Simulation summary

HSE06 on r2SCAN geometries predicts that an H atom (of a hydroxyl; nearest O at 1.003 and 1.62 Å; its O has Zn at 1.98 Å (which has 4 O), Zn at 2.07 Å (4 O), Zn at 2.08 Å (4 O)) at interstitial H (charge -1; as a hydroxyl; nearest metals Zn at 2.2 Å, Zn at 2.4 Å, Zn at 2.5 Å, Zn at 2.5 Å and Zn at 2.6 Å) in a-InZnO (In:Zn = 1:2) (remark: such values missed their lab check, which had only other elements; a learned potential made the glass; it may ionize in a larger cell; metals trap two of the electrons, and in HSE06 such forms are almost never as stable as charge +1; includes a lasting rearrangement of the glass) has a ²H QCC (C_Q) of 0.178 MHz and an asymmetry parameter of the nuclear quadrupole interaction of 0.08.
r2SCAN gives an H atom (of a hydroxyl; nearest O at 0.971 and 2.42 Å; its O has Ga at 1.87 Å (which has 4 O), In at 2.25 Å (6 O)) at interstitial H (charge +1; as a hydroxyl; nearest metals Ga at 2.3 Å, In at 2.8 Å, Ga at 3.0 Å, Zn at 3.1 Å and Ga at 3.2 Å) in a-InGaZnO (In:Ga:Zn = 1:4:1) (remark: such values missed their lab check, which had only other elements; a learned potential made the glass; includes a lasting rearrangement of the glass) a ²H QCC (C_Q) of 0.283 MHz and an asymmetry parameter of the nuclear quadrupole interaction of 0.11.
LAK on r2SCAN geometries gives an H atom (neighbours In at 1.81 Å (which has 4 O), Zn at 1.90 Å (4 O); nearest O at 2.53 and 2.61 Å) at interstitial H (charge -1; as H on metal; nearest metals In at 1.8 Å, Zn at 1.9 Å, Ga at 2.7 Å, Zn at 2.8 Å and In at 3.6 Å) in a-InGaZnO (In:Ga:Zn = 2:1:2) (remark: such values missed their lab check, which had only other elements; a learned potential made the glass; usually not the lowest form at this charge; includes a lasting rearrangement of the glass) a ²H QCC (C_Q) of 0.051 MHz and an asymmetry parameter of the nuclear quadrupole interaction of 0.29.
HSE06 on r2SCAN geometries gives an H atom (of a hydroxyl; nearest O at 0.984 and 1.69 Å; its O has Ga at 1.93 Å (which has 5 O), Zn at 2.04 Å (5 O)) at interstitial H (charge -1; as a hydroxyl; nearest metals Zn at 2.6 Å, Ga at 2.6 Å, Zn at 2.7 Å, Zn at 2.8 Å and Ga at 2.9 Å) in amorphous Ga-Zn oxide (Ga:Zn = 1:1) (remark: such values missed their lab check, which had only other elements; a learned potential made the glass; metals trap two of the electrons) a ²H QCC (C_Q) of 0.230 MHz and an asymmetry parameter of the nuclear quadrupole interaction of 0.05.
r2SCAN predicts that an H atom (of a hydroxyl; nearest O at 0.980 and 1.84 Å; its O has Zn at 2.01 Å (which has 4 O), Zn at 2.03 Å (3 O), Zn at 2.06 Å (4 O)) at interstitial H (charge -1; as a hydroxyl; nearest metals Zn at 2.4 Å, Zn at 2.5 Å, Zn at 2.5 Å, Zn at 2.6 Å and Ga at 2.8 Å) in a-GaZnO (Ga:Zn = 1:5) (remark: such values missed their lab check, which had only other elements; a learned potential made the glass; metals trap two of the electrons, and in HSE06 such forms are almost never as stable as charge +1; includes a lasting rearrangement of the glass) has a ²H QCC (C_Q) of 0.245 MHz and an asymmetry parameter of the nuclear quadrupole interaction of 0.00.
r2SCAN gives an H atom (neighbours In at 1.75 Å (which has 4 O), In at 2.38 Å (5 O); nearest O at 2.66 and 2.88 Å) at an O vacancy holding two H (charge 0; as two H on metals; the missing O was bonded to 3 In; nearest metals In at 2.0 Å, In at 2.3 Å, In at 2.5 Å, Zn at 2.9 Å and In at 3.4 Å) in a-InZnO (In:Zn = 5:1) (remark: such values missed their lab check, which had only other elements; a learned potential made the glass) a ²H QCC (C_Q) of 0.056 MHz and an asymmetry parameter of the nuclear quadrupole interaction of 0.24.
HSE06 on r2SCAN geometries gives an H atom (of a hydroxyl; nearest O at 0.996 and 1.77 Å; its O has Ga at 1.86 Å (which has 5 O), In at 2.24 Å (6 O)) at interstitial H (charge +1; as a hydroxyl; nearest metals Ga at 2.4 Å, In at 2.6 Å, In at 2.8 Å, In at 2.9 Å and Zn at 3.2 Å) in amorphous In-Ga-Zn oxide (In:Ga:Zn = 10:1:1) (remark: such values missed their lab check, which had only other elements; a learned potential made the glass; includes a lasting rearrangement of the glass) a ²H QCC (C_Q) of 0.202 MHz and an asymmetry parameter of the nuclear quadrupole interaction of 0.07.
LAK on r2SCAN geometries predicts that an H atom (neighbours Ga at 1.56 Å (which has 3 O); nearest O at 2.69 and 2.71 Å) at an O vacancy holding one H (charge +1; as H on metal; the missing O was bonded to 3 Ga; nearest metals Ga at 1.6 Å, Ga at 2.8 Å, Ga at 2.9 Å, In at 3.1 Å and Ga at 3.5 Å) in a-InGaO (In:Ga = 1:2) (remark: such values missed their lab check, which had only other elements; a learned potential made the glass) has a ²H QCC (C_Q) of 0.081 MHz and an asymmetry parameter of the nuclear quadrupole interaction of 0.09.
r2SCAN gives an H atom (neighbours Ga at 1.59 Å (which has 3 O), Ga at 2.02 Å (4 O); nearest O at 2.35 and 2.50 Å) at an O vacancy holding two H (charge +2; as one H on metal and a hydroxyl; the missing O was bonded to 3 Ga; nearest metals Ga at 1.8 Å, Ga at 2.1 Å, Ga at 2.1 Å, Ga at 3.1 Å and Ga at 3.6 Å) in a-InGaO (In:Ga = 1:5) (remark: such values missed their lab check, which had only other elements; a learned potential made the glass) a ²H QCC (C_Q) of 0.074 MHz and an asymmetry parameter of the nuclear quadrupole interaction of 0.33.
HSE06 on r2SCAN geometries predicts that an H atom (neighbours Ga at 1.64 Å (which has 4 O), In at 2.09 Å (5 O); nearest O at 2.48 and 2.54 Å) at an O vacancy with one H 3.3 Å away (charge -1; as H on metal; the missing O was bonded to 1 In and 2 Ga; the metals nearest to the vacant site are In at 1.5 Å, Ga at 1.7 Å, Ga at 2.7 Å, Ga at 3.5 Å and In at 3.7 Å) in a-InGaO (In:Ga = 1:1) (remark: such values missed their lab check, which had only other elements; a learned potential made the glass; metals trap two of the electrons, and in HSE06 such forms are almost never as stable as charge +1) has a ²H QCC (C_Q) of 0.070 MHz and an asymmetry parameter of the nuclear quadrupole interaction of 0.17.
LAK on r2SCAN geometries gives an H atom (of a hydroxyl; nearest O at 0.968 and 2.50 Å; its O has Zn at 2.00 Å (which has 4 O), Zn at 2.01 Å (4 O), Zn at 2.07 Å (5 O)) at an O vacancy holding two H (charge +2; as one H on metal and a hydroxyl; the missing O was bonded to 3 In and 1 Zn; nearest metals Zn at 1.7 Å, In at 2.0 Å, In at 2.6 Å, In at 3.0 Å and In at 3.6 Å) in amorphous In-Zn oxide (In:Zn = 1:3) (remark: such values missed their lab check, which had only other elements; a learned potential made the glass) a ²H QCC (C_Q) of 0.296 MHz and an asymmetry parameter of the nuclear quadrupole interaction of 0.01.
r2SCAN gives an H atom (of a hydroxyl; nearest O at 0.988 and 1.74 Å; its O has In at 2.14 Å (which has 6 O), In at 2.40 Å (5 O)) at an O vacancy holding two H (charge +2; as one H on metal and a hydroxyl; the missing O was bonded to 2 In and 1 Ga; nearest metals Ga at 1.8 Å, In at 2.3 Å, In at 2.4 Å, Zn at 3.4 Å and Zn at 3.7 Å) in a-InGaZnO (In:Ga:Zn = 5:1:6) (remark: such values missed their lab check, which had only other elements; a learned potential made the glass) a ²H QCC (C_Q) of 0.221 MHz and an asymmetry parameter of the nuclear quadrupole interaction of 0.07.
HSE06 on r2SCAN geometries gives an H atom (neighbours In at 1.83 Å (which has 5 O), In at 1.91 Å (5 O); nearest O at 2.45 and 2.56 Å) at interstitial H (charge -1; as H on metal; nearest metals In at 1.8 Å, In at 1.9 Å, Zn at 2.7 Å, Zn at 3.0 Å and In at 3.2 Å) in amorphous In-Ga-Zn oxide (In:Ga:Zn = 2:1:1) (remark: such values missed their lab check, which had only other elements; a learned potential made the glass; usually not the lowest form at this charge) a ²H QCC (C_Q) of 0.057 MHz and an asymmetry parameter of the nuclear quadrupole interaction of 0.42.
LAK on r2SCAN geometries predicts that an H atom (of a hydroxyl; nearest O at 0.978 and 1.99 Å; its O has Zn at 2.01 Å (which has 4 O), Zn at 2.07 Å (5 O), In at 2.48 Å (5 O)) at interstitial H (charge -1; as a hydroxyl; nearest metals Zn at 2.4 Å, Zn at 2.5 Å, Zn at 2.8 Å, Zn at 2.8 Å and Zn at 2.8 Å) in amorphous In-Zn oxide (In:Zn = 1:1) (remark: such values missed their lab check, which had only other elements; a learned potential made the glass; it may ionize in a larger cell; metals trap two of the electrons, and in HSE06 such forms are almost never as stable as charge +1) has a ²H QCC (C_Q) of 0.258 MHz and an asymmetry parameter of the nuclear quadrupole interaction of 0.01.
LAK on r2SCAN geometries gives an H atom (of a hydroxyl; nearest O at 1.017 and 1.50 Å; its O has In at 2.20 Å (which has 5 O), In at 2.24 Å (6 O), In at 2.27 Å (6 O)) at an O vacancy holding two H (charge +2; as one H on metal and a hydroxyl; the missing O was bonded to 4 In; nearest metals In at 2.2 Å, In at 2.2 Å, In at 2.2 Å, In at 2.7 Å and In at 3.8 Å) in a-InGaO (In:Ga = 3:1) (remark: such values missed their lab check, which had only other elements; a learned potential made the glass) a ²H QCC (C_Q) of 0.147 MHz and an asymmetry parameter of the nuclear quadrupole interaction of 0.14.
LAK on r2SCAN geometries predicts that an H atom (neighbours Ga at 1.57 Å (which has 3 O), Ga at 2.02 Å (4 O); nearest O at 2.36 and 2.63 Å) at an O vacancy holding one H (charge +1; as H on metal; the missing O was bonded to 1 In and 2 Ga; nearest metals Ga at 1.7 Å, Ga at 2.1 Å, In at 2.5 Å, Ga at 3.0 Å and Zn at 3.6 Å) in a-InGaZnO (In:Ga:Zn = 3:2:1) (remark: such values missed their lab check, which had only other elements; a learned potential made the glass) has a ²H QCC (C_Q) of 0.091 MHz and an asymmetry parameter of the nuclear quadrupole interaction of 0.10.